According to PBE+D3(BJ), AlPS2Te2 (C2, #5) has a min. Te–1NN distance of 2.469 Å and a first-shell Te bond distance (max.) of 2.608 Å.

At the PBE level, Pb2Bi (P6/mmm) shows a V/N of 31.8 Å3/atom.

According to MACE-MPA-0 (machine-learned potential), L21 Ni2MnGa has a V/N of 12.3 Å3/atom.

According to SCAN, Mn2AuNiSb2 (P-62m) has a net magnetization of 1.48 Bohr magnetons per atom.

At the PBE+D3(BJ) level, Ga8Te3Se3S2 (Cm, #8) (+1.5% strain applied along the [010] axis) shows a strain energy of 1.288 meV/atom and a longitudinal stress in uniaxial tension (+) or compression (−) of 1.118 GPa.

According to PBE, SrPbZrHfO6 (Pm, #6) has a volumetric mass density of 7.514 g/cm3, a ⟨d_NN⟩ of 2.161 Å, an a-axis lattice constant of 4.221 Å, a unit cell dimension b of 4.150 Å, a lattice constant c of 8.332 Å and an angle β between the conventional lattice vectors a and c of 90.06 deg.

At the vdW-DF2 level, PbSnHfZrO6 (F-43m, #216) shows a directional harmonic mean hole mass ⟨1/m_h*⟩⁻¹ of 0.468 m_e.

At the PBEsol level, InAl2As3 (Imm2) shows a min. optical phonon freq. at Γ (imag. as negative) of 64.70 1/cm.